First-principles data

compound & symmetry & case & functional & remark & hole mass (harmonic mean over directions) [m_e] \\
\hline
C$_{6}$Br$_{6}$ & P2$_{1}$/c, monoclinic & - & rVV10 & - & 1.984 \\
caesium cyanide & Pmmn, orthorhombic & - & HSE06 hybrid DFT & doubtful & 2.332 \\
Ba$_{3}$Ti$_{2}$O$_{7}$ & Imm2, orthorhombic & under biaxial strain of -3% in the (010) plane & rSCAN & doubtful & 1.314 \\
CsPdO$_{6}$Cl & P312, trigonal & - & r2SCAN meta-GGA & doubtful & 4.017 \\